[ensemble Monte Carlo (on r2SCAN's valleys corrected by HSE06)] Ag2ZnSiS4 (space group #7): mean velocity of electrons over their first 50 nm at 100 kV/cm = 2.04 10⁷ cm/s, drift velocity of electrons at 100 kV/cm = 1.50 10⁷ cm/s
[ensemble Monte Carlo (on r2SCAN's valleys corrected by HSE06)] Ga2SbAs (space group I-42d): mean velocity of electrons over their first 50 nm at 100 kV/cm = 5.71 10⁷ cm/s, drift velocity of electrons at 100 kV/cm = 0.59 10⁷ cm/s
[ensemble Monte Carlo (on r2SCAN's valleys corrected by HSE06)] stannite AZTS: mean velocity of electrons over their first 50 nm at 100 kV/cm = 2.57 10⁷ cm/s, drift velocity of electrons at 100 kV/cm = 1.17 10⁷ cm/s
[ensemble Monte Carlo (on r2SCAN's valleys corrected by HSE06, with an input set by hand)] AgZn2GaSe4 (space group #121), bands: hse06, direction: fastest, kelvin: 300, field: 100, length: 50, height: 0.9 (remark: with an input chosen by hand): mean velocity of electrons over their first 50 nm at 100 kV/cm = 3.73 10⁷ cm/s, electron mobility along the field by Monte Carlo = 1100 cm²/(V s)